Relaxed structures from a DFT study of interstitial H near the interface of Al2O3 on In0.5Ga0.5As(110)

They can include metastable forms and reference structures, such as a clean host or a free molecule. Learned potentials proposed many of the starting structures, and made any amorphous part.

A periodic cell (Al120As108Ga60H9In48O180, charge +1), relaxed in HSE06:
525
Lattice="11.849 12.4576 0 -11.849 12.4576 0 0.4713 -0.3127 30.4117" pbc="T T T"
As 1.668 4.135 0.144
As 1.659 16.589 0.147
As 1.638 8.232 0.19
As -4.486 8.257 0.175
As 7.364 8.26 0.18
As 1.64 20.689 0.183
As -10.202 12.444 0.305
As 1.644 12.442 0.309
As -4.031 16.591 0.426
As 7.822 16.591 0.424
Ga 3.112 6.197 0.488
Ga 3.105 18.647 0.483
Ga -2.768 14.359 0.639
Ga 9.086 14.357 0.635
Ga -2.945 6.449 0.652
Ga -2.898 10.018 0.721
Ga 8.951 10.022 0.718
Ga -2.947 18.906 0.652
Ga -9.109 10.299 0.816
Ga 2.743 10.3 0.821
As -4.088 12.275 0.836
As 7.762 12.276 0.83
Ga -9.071 14.561 0.865
Ga 2.774 14.557 0.868
H -3.262 12.29 2.108
H 8.587 12.293 2.104
In 0.244 4.133 2.347
In 0.289 8.222 2.437
In 0.238 16.586 2.353
In 0.279 20.673 2.419
As -1.389 6.199 2.545
In -5.778 8.21 2.457
In 6.075 8.216 2.466
In -11.664 12.361 2.48
In 0.184 12.362 2.489
In -5.716 16.628 2.494
In 6.127 16.623 2.483
As -1.397 18.653 2.549
As -1.339 2.035 2.618
As 4.459 6.17 2.58
As -1.384 10.246 2.635
As -7.424 10.26 2.604
As 4.425 10.26 2.606
As -1.346 14.489 2.622
As -7.369 14.578 2.625
As 4.481 14.573 2.622
As 4.455 18.624 2.574
As -1.38 22.702 2.632
In -5.991 12.4 2.69
In 5.862 12.395 2.691
As 1.71 4.124 4.57
Ga -2.786 6.18 4.617
As -4.184 8.238 4.558
As 1.754 8.221 4.615
As 7.649 8.243 4.582
Ga 9.011 10.312 4.643
As -10.092 12.395 4.61
As 1.741 12.396 4.617
Ga -2.831 14.477 4.64
Ga 9.005 14.489 4.621
As -4.169 16.567 4.611
As 1.708 16.566 4.571
As 7.67 16.572 4.601
Ga -2.795 18.644 4.624
As 1.753 20.654 4.598
Ga 3.147 6.159 4.656
Ga -8.784 10.278 4.667
Ga -2.834 10.32 4.652
Ga 3.089 10.306 4.689
As -4.241 12.403 4.666
As 7.621 12.403 4.662
Ga -8.765 14.523 4.688
Ga 3.085 14.502 4.689
Ga 3.149 18.588 4.65
In 0.067 -0.027 6.59
In 0.124 20.696 6.629
As -1.492 2.053 6.698
In 0.129 4.116 6.654
As -1.464 6.184 6.711
As 4.483 6.171 6.727
In -5.728 8.191 6.662
In 6.079 8.243 6.684
In 0.132 8.253 6.665
As -7.316 10.303 6.669
As -1.458 10.337 6.701
As 4.488 10.324 6.719
In 0.145 12.41 6.69
As -1.463 14.474 6.709
In 0.132 16.549 6.66
In 6.089 16.539 6.7
In -5.758 16.567 6.703
As -1.461 18.625 6.714
As 4.486 18.606 6.722
As -1.461 22.781 6.705
In -5.768 12.437 6.793
In 6.067 12.41 6.768
As -7.384 14.502 6.753
As 4.467 14.483 6.751
As 1.683 4.199 8.776
Ga -2.812 6.165 8.801
Ga 3.089 6.234 8.768
As -4.175 8.243 8.773
As 1.709 8.286 8.757
As 7.668 8.252 8.773
Ga -8.447 9.823 8.753
Ga -2.808 10.324 8.773
Ga 3.099 10.336 8.763
Ga 9.019 10.336 8.775
H -9.409 11.595 8.82
As -4.165 12.412 8.836
As 1.722 12.401 8.78
As 7.659 12.412 8.838
As -10.364 12.795 8.785
Ga -2.802 14.494 8.802
Ga 3.091 14.466 8.822
Ga 9.021 14.483 8.803
Ga -8.732 14.668 8.825
As 1.695 16.511 8.775
As -4.183 16.556 8.798
As 7.658 16.553 8.799
Ga 3.1 18.535 8.768
Ga -2.817 18.635 8.801
As 1.678 20.588 8.755
As 4.474 6.176 10.81
As -7.317 10.306 10.833
As -1.472 10.339 10.842
As 4.494 10.329 10.794
As 4.475 18.61 10.815
As -1.476 22.786 10.839
As -1.502 2.071 10.906
In 0.138 4.112 10.902
As -1.459 6.185 10.889
In -5.743 8.192 10.871
In 6.068 8.243 10.851
In 0.139 8.268 10.858
In -5.785 12.45 10.885
In 0.142 12.411 10.872
In 6.05 12.424 10.917
As -7.4 14.5 10.907
As -1.463 14.485 10.888
As 4.447 14.48 10.906
In 0.143 16.545 10.895
In 6.066 16.534 10.886
In -5.779 16.563 10.882
As -1.454 18.627 10.883
In 0.131 20.713 10.892
In 11.905 12.443 10.973
Ga -2.925 10.36 12.848
Ga 3.125 6.182 12.869
As 1.765 8.263 12.902
Ga -8.706 10.299 12.882
Ga 3.171 10.326 12.864
Ga 8.92 10.352 12.858
As -10.082 12.372 12.944
As 1.758 12.371 12.938
Ga 3.126 18.612 12.876
As 1.763 20.697 12.919
As 1.771 4.102 12.955
Ga -2.837 6.167 12.963
As -4.217 8.229 12.976
As 7.619 8.232 12.955
As -4.265 12.449 13.008
As 7.594 12.448 13.018
Ga -8.73 14.472 13.024
Ga -2.86 14.489 12.955
Ga 3.121 14.454 13.021
Ga 8.97 14.503 12.983
As 1.769 16.544 12.955
As -4.232 16.572 12.992
As 7.602 16.578 13.008
Ga -2.842 18.632 12.956
In 0.102 8.328 14.93
As -1.576 10.295 14.859
As -7.255 10.398 14.865
As 4.59 10.397 14.877
In 0.008 12.347 14.884
In 11.858 12.346 14.897
In 0.093 20.78 14.949
As -1.573 22.752 14.864
As -1.382 2.054 14.965
In 0.2 4.107 15.043
As -1.407 6.175 14.999
As 4.39 6.171 14.979
In 6.011 8.221 15.047
As -1.389 14.509 14.958
In 0.194 16.56 15.039
As -1.412 18.63 14.995
As 4.384 18.625 14.989
In -5.843 8.215 15.053
In 6.001 16.549 15.112
In -5.841 16.553 15.093
As -7.386 14.467 15.152
As 4.462 14.461 15.156
In -5.609 12.464 15.308
In 6.24 12.456 15.315
Ga 2.617 6.453 16.694
Ga -8.814 10.306 16.73
Ga 3.025 10.301 16.735
Ga 2.608 18.907 16.701
Ga -2.919 10.275 16.933
Ga 8.929 10.277 16.938
As -10.208 12.371 16.916
As 1.63 12.367 16.918
Ga -2.832 6.045 17.012
Ga -9.038 14.499 17.028
Ga 2.808 14.49 17.027
As -3.949 16.325 16.955
As 7.905 16.322 16.962
Ga -2.835 18.505 17.011
As 1.377 8.483 17.135
As 1.386 20.949 17.142
As -4.275 8.085 17.175
As 7.574 8.087 17.174
As 1.493 4.256 17.326
Ga -2.3 14.275 17.26
Ga 9.56 14.271 17.27
As 1.485 16.711 17.325
As -4.034 12.456 17.437
As 7.819 12.457 17.442
H -7.85 10.414 17.984
H 3.976 10.402 18
H 7.12 16.448 18.249
H -4.744 16.452 18.235
O 3.585 6.633 18.333
O -1.524 9.977 18.296
O 3.581 19.088 18.338
O -1.521 22.437 18.298
O -1.067 2.804 18.448
O -1.077 15.255 18.444
O -1.893 17.993 18.85
O -1.89 5.537 18.853
O -8.455 13.909 18.901
O 3.391 13.908 18.901
Al -0.537 4.415 19.083
O -1.389 12.916 19.055
O 10.467 12.922 19.05
O -6.869 16.514 19.147
O 4.978 16.514 19.147
Al -0.544 16.865 19.074
Al -0.871 11.328 19.219
Al 10.978 11.33 19.221
Al -9.753 12.592 19.29
Al 2.094 12.59 19.29
Al 3.794 5.28 19.41
Al 3.793 17.736 19.414
Al 3.858 7.844 19.579
Al -4.817 8.439 19.625
Al 7.034 8.439 19.625
O -6.692 9.021 19.585
O 5.159 9.021 19.586
Al 3.856 20.3 19.582
Al -2.119 9.095 19.733
O -3.808 9.866 19.693
O 8.043 9.866 19.694
O 0.79 11.167 19.729
Al -2.117 21.554 19.734
O 0.791 23.629 19.728
O -3.097 7.652 19.875
O -3.094 20.111 19.875
Al -0.693 1.805 19.956
Al -0.698 14.259 19.955
Al -7.833 15.136 20
Al 4.015 15.134 19.999
O -5.588 11.56 20.074
O 6.261 11.56 20.075
O 2.775 4.081 20.235
O -8.654 11.268 20.245
O 3.194 11.269 20.25
O 2.774 16.537 20.236
O 1.099 1.355 20.271
Al -2.858 6.02 20.256
O 2.29 8.359 20.345
Al -6.998 10.607 20.338
Al 4.85 10.607 20.338
O 1.095 13.81 20.27
Al -2.857 18.477 20.255
O 2.29 20.818 20.348
O 0.711 5.7 20.42
O -5.919 14.749 20.425
O 5.928 14.749 20.425
Al -5.617 16.466 20.41
Al 6.231 16.465 20.41
O 0.714 18.161 20.424
O -4.509 5.374 20.541
O 4.52 6.497 20.523
Al 1.881 10.098 20.537
O -4.508 17.832 20.539
O 4.519 18.954 20.526
Al 1.88 22.557 20.536
O -0.92 3.596 20.729
O -0.573 8.527 20.674
O -0.922 16.052 20.724
O -0.571 20.987 20.675
O -1.786 10.722 20.773
O 10.065 10.725 20.773
Al -3.76 11.188 20.776
Al 8.087 11.189 20.776
Al -5.542 13.124 20.771
Al 6.307 13.124 20.771
Al 0.783 7.388 20.904
Al 0.784 19.847 20.907
O -3.813 12.97 21.121
O 8.036 12.971 21.119
O -5.16 7.94 21.396
O 6.69 7.94 21.396
Al 1.656 4.612 21.495
Al 1.655 17.07 21.495
Al 5.929 6.316 21.61
Al 5.929 18.772 21.612
O -1.188 13.649 21.694
O 10.662 13.647 21.693
O -8.311 14.596 21.68
O 3.536 14.594 21.679
Al 1.846 1.782 21.798
Al 1.844 14.239 21.796
O -2.027 5.921 21.871
O -6.412 16.957 21.923
O 5.435 16.956 21.923
O -2.025 18.378 21.87
Al -0.675 9.934 21.98
Al -0.674 22.393 21.981
O -6.88 10.179 22.11
O 4.968 10.178 22.11
O -6.621 12.861 22.083
O 5.228 12.861 22.083
Al -1.641 4.188 22.24
O 1.182 9.951 22.153
Al -2.844 13.856 22.237
Al 9.007 13.856 22.236
Al -1.64 16.644 22.238
O 1.183 22.411 22.153
O -4.102 10.475 22.404
O 7.746 10.475 22.404
O 1.13 3.198 22.521
O 1.128 15.655 22.52
Al -5.405 9.247 22.553
Al 6.444 9.247 22.553
O -3.11 15.589 22.61
O 8.739 15.588 22.61
O 2.614 5.432 22.723
O 0.565 7.073 22.714
O 2.614 17.89 22.724
O 0.565 19.533 22.717
Al -1.223 7.141 23.003
O -10.443 12.956 22.964
O 1.404 12.956 22.965
Al -7.039 14.42 23
Al 4.808 14.42 23
Al -1.224 19.6 23.003
Al -0.391 12.871 23.061
Al 11.46 12.871 23.06
O 5.185 6.586 23.176
O -1.43 8.869 23.19
Al -7.101 11.598 23.243
Al 4.748 11.598 23.244
O 5.186 19.042 23.178
O -1.431 21.328 23.19
Al 4.311 5.022 23.34
O -0.816 11.232 23.298
O 11.034 11.233 23.299
Al 4.31 17.479 23.341
O -0.723 4.376 23.721
Al 1.954 9.658 23.719
O -2.915 12.884 23.716
O 8.934 12.885 23.715
O -0.724 16.833 23.72
Al 1.954 22.116 23.719
O 2.88 8.176 23.833
O 2.881 20.633 23.833
Al 1.956 6.613 23.917
O -5.409 14.415 23.891
O 6.438 14.415 23.891
Al 1.956 19.071 23.919
Al -3.903 11.379 23.958
Al 7.946 11.38 23.958
O -7.582 15.867 24.047
O 4.266 15.866 24.047
O -8.655 10.892 24.135
O 3.193 10.892 24.135
Al -4.26 15.746 24.113
Al 7.588 15.745 24.113
O -5.725 8.723 24.183
O 6.125 8.723 24.183
O -5.603 11.68 24.193
O 6.246 11.68 24.194
O -7.768 13.185 24.164
O 4.079 13.185 24.164
Al 0.46 2.986 24.298
Al 0.459 15.443 24.298
O -0.675 1.551 24.369
Al 4.515 7.642 24.404
O -0.676 14.008 24.371
Al 4.515 20.099 24.405
Al -9.511 13.017 24.488
Al 2.336 13.017 24.489
O -1.732 6.698 24.621
Al -1.138 10.033 24.601
O -1.732 19.156 24.62
Al -1.138 22.491 24.601
O -4.925 17.198 24.659
O 6.925 17.198 24.658
O 3.586 6.021 24.91
O 0.688 9.681 24.915
O 3.586 18.479 24.911
O 0.688 22.139 24.915
O 2.054 2.232 24.962
O -2.988 10.271 24.959
O 8.862 10.272 24.958
O 2.053 14.69 24.962
Al -2.35 13.73 25.227
Al 9.501 13.73 25.225
Al -0.621 5.328 25.26
Al -5.855 13.12 25.271
Al 5.993 13.12 25.271
Al -0.622 17.785 25.26
O 0.898 6.39 25.39
O -3.037 15.364 25.352
O 8.812 15.364 25.35
O 0.897 18.847 25.39
Al -8.162 15.239 25.579
Al 3.686 15.239 25.579
O 0.235 3.834 25.856
Al -5.305 8.494 25.899
Al 6.544 8.493 25.899
O 0.234 16.291 25.855
Al -8.534 11.024 25.973
Al 3.314 11.025 25.973
O -9.803 12.254 26.041
O 2.046 12.255 26.043
O -4.14 12.916 25.956
O 7.709 12.916 25.955
O -4.332 6.999 26.07
O -7.036 8.164 26.124
O 4.812 8.163 26.123
O -4.332 19.456 26.071
Al -2.583 7.02 26.15
Al -2.584 19.477 26.15
O -6.928 11.458 26.308
O 4.92 11.459 26.308
O -6.842 14.253 26.339
O 5.006 14.253 26.339
Al -5.007 17.755 26.287
Al 6.842 17.755 26.286
O -1.082 10.31 26.377
O -1.082 22.766 26.377
Al 3.773 5.607 26.64
Al 3.773 18.064 26.641
O 2.987 3.982 26.737
O 2.986 16.439 26.737
O -1.659 5.638 26.755
O 2.514 9.706 26.822
Al 0.649 9.941 26.769
Al -2.874 10.088 26.782
Al 8.975 10.088 26.781
O -1.66 18.094 26.755
O 2.515 22.164 26.822
Al 0.649 22.398 26.768
O -4.72 9.805 26.917
O 7.129 9.806 26.917
O -1.771 13.861 26.877
O 10.08 13.861 26.874
O 5.363 5.428 27.073
Al 1.175 6.811 27.136
O 5.364 17.885 27.071
Al 1.175 19.267 27.136
Al 1.316 3.663 27.247
Al -2.877 15.494 27.154
Al 8.974 15.494 27.152
Al 1.315 16.119 27.247
O -2.405 8.359 27.276
O -2.406 20.816 27.275
O 2.891 6.958 27.432
O 2.891 19.415 27.431
Al 3.73 8.561 27.511
O -4.132 16.748 27.484
O 7.719 16.749 27.482
Al 3.73 21.018 27.51
O 0.297 8.269 27.58
O 0.297 20.726 27.58
Al -6.099 10.721 27.683
Al 5.75 10.722 27.683
Al -3.937 12.786 27.718
Al 7.912 12.786 27.717
O 0.939 1.971 27.817
Al -10.095 12.773 27.816
Al 1.754 12.773 27.819
O 0.937 14.428 27.819
O 0.737 5.263 27.945
O 0.736 17.72 27.945
O -2.784 11.456 27.974
O 0.495 11.454 27.958
O 9.066 11.457 27.972
O 0.496 23.911 27.957
Al -6.894 13.653 28.081
Al 4.955 13.654 28.081
Al -0.768 1.847 28.231
O -8.462 13 28.247
O 3.386 13.003 28.249
Al -0.77 14.304 28.234
O -1.453 3.495 28.306
Al -0.999 5.198 28.338
O -5.572 12.32 28.294
O 6.278 12.321 28.293
O -3.814 14.432 28.272
O 8.037 14.432 28.27
O -1.455 15.953 28.308
Al -0.999 17.655 28.338
O -7.116 9.57 28.476
O 4.734 9.571 28.475
Al -1.191 8.243 28.609
Al -1.191 20.7 28.608
Al -1.133 11.471 28.77
Al 10.717 11.472 28.768
Al -4.905 15.758 28.852
Al 6.947 15.759 28.851
O -6.422 15.006 29.031
O 5.429 15.008 29.029
O -1.343 6.594 29.34
O -1.343 19.051 29.34
O -1.273 9.803 29.478
O -1.158 13.157 29.494
O 10.694 13.158 29.491
O -1.271 22.261 29.476
H 4.661 5.894 29.754
H 4.657 18.345 29.752
